Task: estimate the RPBE result for Pt3Ru/Ru(0001), 250 °C, 100 Pa (remark: counted from water less hydrogen).
Answer: O adsorbate energy 1.28 eV